We ran r2SCAN+rVV10 on rev-vdW-DF2 geometries on an ordered monolayer of the thiol C4H10S (R-SH → RS* + ½ H2, R = butyl) on bare Cu(100) (3.94 molecules per nm², 1 per cell) (remark: this kind of calculation missed its lab check; without the metal adatoms that real thiolates bind; such changes were mostly too negative) and found that its ΔΦ is -1.67 eV.
We ran optB88-vdW on rev-vdW-DF2 geometries on an ordered monolayer of the alcohol C18H38O (R-OH → RO* + H*, R = octadecyl, H* on a surface anion) on bare α-Al2O3(0001) (5.11 molecules per nm², 1 per cell) (remark: this kind of calculation missed its lab check; such changes were mostly too negative) and found that its vacuum level shift ΔE_vac on coating, excluding band bending is 0.92 eV.
When an ordered monolayer of the sulfonic acid C12H26O3S (R-SO3H → RSO3* + H*, R = dodecyl, H* on a surface anion) on clean monoclinic HfO₂(-111) (4.58 molecules/nm², 2 per cell) is calculated with rev-vdW-DF2 (remark: this kind of calculation missed its lab check; such changes were mostly too negative), the vacuum level shift ΔE_vac on coating, excluding band bending is -0.72 eV.